Computed values

Within r2SCAN, tetragonal LaCoP (I41md) is found to have a reflectance at 450 nm of 39 %, a reflectance at 550 nm of 42 %, a reflectance at 633 nm of 47 % and a reflectance at 650 nm of 48 %.
Within r2SCAN, monoclinic Sr2Zn2In (C2/c) is found to have a reflectance at 450 nm of 54 %, a reflectance at 550 nm of 64 %, a reflectance at 633 nm of 68 % and a reflectance at 650 nm of 69 %.
rhombohedral BaMgPd2 (R-3m) was studied in r2SCAN, where its reflectance at 450 nm equals 42 %, its reflectance at 550 nm equals 42 %, its reflectance at 633 nm equals 45 % and its reflectance at 650 nm equals 47 %.
Within r2SCAN, orthorhombic ScZnIn2 (Cmcm) is found to have a reflectance at 450 nm of 55 %, a reflectance at 550 nm of 65 %, a reflectance at 633 nm of 66 % and a reflectance at 650 nm of 65 %.
Within r2SCAN, monoclinic Ba2Au6InGe (C2/m) is found to have a reflectance at 450 nm of 58 %, a reflectance at 550 nm of 59 %, a reflectance at 633 nm of 62 % and a reflectance at 650 nm of 64 %.
Within r2SCAN, hexagonal La3PdSn3Ge2 (P-62m) is found to have a reflectance at 450 nm of 53 %, a reflectance at 550 nm of 52 %, a reflectance at 633 nm of 56 % and a reflectance at 650 nm of 56 %.
La3Cu2Al7 (R-3m) was studied in r2SCAN, where its reflectance at 450 nm equals 62 %, its reflectance at 550 nm equals 63 %, its reflectance at 633 nm equals 63 % and its reflectance at 650 nm equals 63 %.
Au2CuGa (Amm2) was studied in r2SCAN, where its reflectance at 450 nm equals 58 %, its reflectance at 550 nm equals 69 %, its reflectance at 633 nm equals 73 % and its reflectance at 650 nm equals 74 %.
Within r2SCAN+U, cubic Fe2In2O7 (Fd-3m) is found to have a reflectance at 450 nm of 27 %, a reflectance at 550 nm of 21 %, a reflectance at 633 nm of 22 % and a reflectance at 650 nm of 22 %.
Within r2SCAN, Sc8CP3Se4 (R-3m) is found to have a reflectance at 450 nm of 34 %, a reflectance at 550 nm of 33 %, a reflectance at 633 nm of 31 % and a reflectance at 650 nm of 31 %.
orthorhombic La2In3Bi3 (Pmmm) was studied in r2SCAN+rVV10, where its reflectance at 450 nm equals 60 %, its reflectance at 550 nm equals 64 %, its reflectance at 633 nm equals 69 % and its reflectance at 650 nm equals 69 %.
Within r2SCAN, tetragonal Ca2ZrRh4As3 (P-4m2) is found to have a reflectance at 450 nm of 47 %, a reflectance at 550 nm of 46 %, a reflectance at 633 nm of 47 % and a reflectance at 650 nm of 46 %.
Within r2SCAN, BaCaRh2N2 (P-4m2) is found to have a reflectance at 450 nm of 44 %, a reflectance at 550 nm of 37 %, a reflectance at 633 nm of 52 % and a reflectance at 650 nm of 53 %.
Ca2PdAu (P21/m) was studied in r2SCAN, where its reflectance at 450 nm equals 47 %, its reflectance at 550 nm equals 56 %, its reflectance at 633 nm equals 58 % and its reflectance at 650 nm equals 57 %.
tetragonal LaMnNiSi2 (I-4m2) was studied in r2SCAN, where its reflectance at 450 nm equals 46 %, its reflectance at 550 nm equals 49 %, its reflectance at 633 nm equals 47 % and its reflectance at 650 nm equals 48 %.
tetragonal Y4Ru3Pt (P4/mmm) was studied in r2SCAN, where its reflectance at 450 nm equals 38 %, its reflectance at 550 nm equals 45 %, its reflectance at 633 nm equals 52 % and its reflectance at 650 nm equals 53 %.